{"formula": "InSn₂Se₃", "sg": "I4/mmm, tetragonal", "case": "119Sn Mössbauer effect", "xc": "r2SCAN+rVV10", "δ_IS (Sn, rel. to CaSnO₃ or SnO₂) [mm/s]": 3.65, "quadrupolar splitting for Sn [mm/s]": -0.06, "principal EFG component V_zz at the Sn site [×10²¹ V/m²]": 0.72, "asymmetry parameter η of the Sn EFG tensor": 0.00}